Calculated properties

DFT-PBEsol run on alpha-Pt2Si, (100) face, 9.8 Å film (remark: doubtful) finished: density of electronic states g(E) within roughly 0.2 eV on either side of the Fermi level = 0.424 states/eV per atom
DFT-PBE run on orthorhombic AgAs2 in Pnnm, (001) face, 9.1 Å film finished: density of electronic states g(E) within roughly 0.2 eV on either side of the Fermi level = 0.406 states/eV per atom
DFT-r2SCAN run on tetragonal TaP4 in P4/mmm, (101) face, 5.4 Å film finished: density of electronic states g(E) within roughly 0.2 eV on either side of the Fermi level = 0.377 states/eV per atom
PBE+D3(BJ) run on body-centered cubic Au (remark: doubtful) finished: density of electronic states g(E) within roughly 0.2 eV on either side of the Fermi level = 0.279 states/eV per atom
DFT-PBE run on hexagonal Co3Ge2 in P-6m2 finished: density of electronic states g(E) within roughly 0.2 eV on either side of the Fermi level = 0.902 states/eV per atom, spin polarisation near the Fermi level = -32.11 %, largest local spin magnetic moment μ_spin = 0.909 μB
DFT-PBE run on FeSi, (001) surface slab, about 9 Å thick, with Ru for the outermost Fe finished: density of electronic states g(E) within roughly 0.2 eV on either side of the Fermi level = 0.896 states/eV per atom, spin polarisation near the Fermi level = -43.58 %, largest local spin magnetic moment μ_spin = 1.005 μB
r2SCAN+rVV10 run on tetragonal TaHfB2 in P4/mmm, (110) face, 7.0 Å film (remark: doubtful) finished: density of electronic states g(E) within roughly 0.2 eV on either side of the Fermi level = 0.626 states/eV per atom
RPBE+D3 run on In2GaSb3 in P3m1 (remark: doubtful) finished: density of electronic states g(E) within roughly 0.2 eV on either side of the Fermi level = 0.021 states/eV per atom
RPBE run on rhombohedral AuSbTe2 in R3m, (11-20) face, 8.3 Å film finished: density of electronic states g(E) within roughly 0.2 eV on either side of the Fermi level = 0.577 states/eV per atom
rSCAN run on cubic Al in Fm-3m, (110) face, 17.0 Å film (remark: doubtful) finished: density of electronic states g(E) within roughly 0.2 eV on either side of the Fermi level = 0.480 states/eV per atom
PW91 run on B2 AlCo in Pm-3m, (110) face, 18.1 Å film finished: density of electronic states g(E) within roughly 0.2 eV on either side of the Fermi level = 0.479 states/eV per atom
DFT-PBEsol run on trigonal Sn2AuLi in P-3m1, (10-10) face, 11.3 Å film finished: density of electronic states g(E) within roughly 0.2 eV on either side of the Fermi level = 0.397 states/eV per atom
DFT-PBE run on cubic Sn3Ce in Pm-3m finished: density of electronic states g(E) within roughly 0.2 eV on either side of the Fermi level = 1.440 states/eV per atom
WC run on ε-SnCu3 in Pmmn, (100) face, 8.5 Å film finished: density of electronic states g(E) within roughly 0.2 eV on either side of the Fermi level = 0.328 states/eV per atom
DFT-PBE run on CuCo, (11-20) surface slab, about 7 Å thick finished: density of electronic states g(E) within roughly 0.2 eV on either side of the Fermi level = 1.054 states/eV per atom, spin polarisation near the Fermi level = -71.34 %, largest local spin magnetic moment μ_spin = 1.799 μB
DFT (LDA) run on monoclinic Cu3Pt in P2/m, (100) face, 4.2 Å film finished: density of electronic states g(E) within roughly 0.2 eV on either side of the Fermi level = 0.708 states/eV per atom